First-principles data

- ZnAl6SnN8 (Pm), uniaxial [010] strain of -1.5%: HSE06@PBE calculated direct band gap 3.539 eV
- SnSi5C6 (R3): HSE06@PBE calculated direct band gap 3.568 eV